pyrochlore Nd₂Ir₂O₇, double counting: following, kelvin: 1000 / r2SCAN+DMFT at 1000 K (remark: 4f levels left out) / magnetic-ion contribution to the states at the poorer edge of the DMFT gap (0 if there is no gap or a wide band sets it) 0.00 %
Sc₆GaN₆ (I4/mmm, #139) / r²SCAN / volume per atom 11.8 Å^3/atom
Mn₂Cu₂In₃(103) (Pnma, #62) / r²SCAN / work function Φ 4.02 eV
Y₂MgBe₂Si₂O₁₀ (P2₁/c, #14) / r²SCAN / compression modulus 161 GPa
NdEuON (P4/mmm, #123) / r²SCAN / G 86 GPa / Young's modulus E 211 GPa
Pb₂O₃ (P2₁/c, #14) / r²SCAN / G 37 GPa / Young's modulus E 96 GPa
La4Nd2O9 (P-3m1), (0001) surface / G0W0@r2SCAN, with the vacuum from r2SCAN (remark: about 0.4 eV less on a face of like energy; 4f levels left out) / ionisation potential of the most stable crystal face from one-shot GW 6.72 eV / G0W0 electron affinity of the most stable surface 0.82 eV
BiV₃O₉(010) (C222₁, #20) / r²SCAN / γ_surf 0.25 J/m²